DFT results

compound & case & theory & remark & quadrupole coupling eQVzz/h of ¹⁷O [MHz] & net spin on the atom (in its Voronoi cell) [electrons] \\
\hline
α-quartz silicon(IV) oxide & P–Zr defect pair (P_{Si}–Zr_{Si}), charge 0, spin 1/2, about C1 symmetry, nucleus: O with 1 Si at 1.63 Å and 1 P at 1.64 Å, 1.64 Å from the atom with the most spin & r2SCAN on HSE06 geometries & this charge is never the stable one & -6.18 & 0.141 \\
cubic yttrium sesquioxide & Al–Ge defect pair (Al_{Y}–Ge_{Y}), charge 0, spin 1/2, on the Y site with 6 O at a mean 2.28 Å and the Y site with 6 O at a mean 2.28 Å, about C1 symmetry, nucleus: O with 1 Ge at 1.86 Å and 3 Y at 2.36 to 2.47 Å, 1.86 Å from the atom with the most spin & r2SCAN on HSE06 geometries & this charge is never the stable one & -4.83 & 0.061 \\